Simulation summary

Within HSE06 on r2SCAN+rVV10 geometries, In-doped wurtzite Al$_{0.67}$Sc$_{0.33}$N with In on 2.08% of cation sites (zero external stress, single Al$_{31}$Sc$_{16}$InN$_{48}$ SQS cell, concerted ferroelectric switching via layered hexagonal geometry) (remark: not checked against measurements) is found to have a polarization reversal barrier of 85.3 meV per formula unit.

yttrium- and silicon-doped Pca2_1 ZrO$_{2}$ with the two dopants on 6.25% and 3.12% of the cation sites respectively and 1.56% of the O sites vacant for charge compensation (σ = 0, Zr$_{29}$Y$_{2}$SiO$_{63}$ SQS (one configuration), homogeneous P reversal through P4_2/nmc) was studied in PBEsol (remark: not checked against measurements), where its polarization reversal barrier equals 38.2 meV per formula unit, its energy difference between the reversed and initial states at fixed dopant positions equals 33.0 meV per formula unit and its c-axis spontaneous polarization, half the polarization change on switching equals 43.2 μC/cm2.

Within PBEsol, Ga-doped wurtzite Al$_{0.67}$Sc$_{0.33}$N with Ga on 8.33% of cation sites (biaxially strained (+2%) (0001) film, single Al$_{28}$Sc$_{16}$Ga$_{4}$N$_{48}$ SQS, coherent polarization reversal through the layered hexagonal phase) (remark: not checked against measurements) is found to have a polarization reversal barrier of 96.3 meV per formula unit and an energy difference between the reversed and initial states at fixed dopant positions of 2.8 meV per formula unit.

wurtzite GaN with 8.33% Sr and 8.33% Sn on the cation sublattice (0 GPa, one Ga$_{40}$Sr$_{4}$Sn$_{4}$N$_{48}$ quasirandom supercell, lowest of the unconstrained ferroelectric switching paths found, 48 formula units) was studied in r2SCAN+rVV10 (remark: not checked against measurements), where its polarization reversal barrier equals 92.9 meV per formula unit.

Within HSE06 on r2SCAN+rVV10 geometries, ZrO$_{2}$ (Pca2₁) doped with Ce at 6.25% of the cation sublattice ((111) film, -2% biaxial strain, one Zr$_{30}$Ce$_{2}$O$_{64}$ SQS, lowest-barrier unconstrained switching path found, 32 f.u.) (remark: not checked against measurements) is found to have a polarization reversal barrier of 14.9 meV per formula unit.

Within LDA, Sc-doped polar orthorhombic Hf$_{0.5}$Zr$_{0.5}$O$_{2}$ (Pca2₁) with Sc on 6.25% of cation sites and charge-compensating vacancies on 1.56% of O sites (film orientation (001), biaxial strain 0%, one Hf$_{15}$Zr$_{15}$Sc$_{2}$O$_{63}$ SQS, switching path: uniform, via Pbcm, oxygen through the cation planes) (remark: not checked against measurements) is found to have a polarization reversal barrier of 150.2 meV per formula unit, an energy difference between the reversed and initial states at fixed dopant positions of 2.2 meV per formula unit and a c-axis spontaneous polarization, half the polarization change on switching of 66.6 μC/cm2.

Lu-doped polar orthorhombic HfO$_{2}$ (Pca2₁) with Lu on 6.25% of cation sites and charge-compensating vacancies on 1.56% of O sites (σ = 0, Hf$_{30}$Lu$_{2}$O$_{63}$ SQS (one configuration), homogeneous P reversal through P4_2/nmc) was studied in HSE06 on r2SCAN+rVV10 geometries (remark: not checked against measurements; the tetragonal structure is distorted), where its polarization reversal barrier equals 60.7 meV per formula unit.

ZrO$_{2}$ (polar orthorhombic, No. 29) doped with La and Nb on 6.25% and 6.25% of the cation sites respectively (zero stress, one Zr$_{28}$La$_{2}$Nb$_{2}$O$_{64}$ SQS supercell, coherent switching, oxygen moving across the cation planes, Pbcm pathway) was studied in LDA (remark: not checked against measurements), where its polarization reversal barrier equals 117.5 meV per formula unit, its energy difference between the reversed and initial states at fixed dopant positions equals 1.2 meV per formula unit and its c-axis spontaneous polarization, half the polarization change on switching equals 67.0 μC/cm2.